First-principles data

## ML CuInP<sub>2</sub>S<sub>6</sub> (CuInP<sub>2</sub>S<sub>6</sub> prototype), in a form with no polar shift, on its own relaxed lattice
DFT (r2SCAN) results
remark: not checked against measurements
total energy referenced to the polar configuration: 296.45 meV per 10-atom cell

## CuInP2S6-type monolayer of CuInP2Se6, in a form with no polar shift, on the polar form's lattice
r2SCAN+rVV10 results
remark: not checked against measurements
total energy referenced to the polar configuration: 115.21 meV per 10-atom cell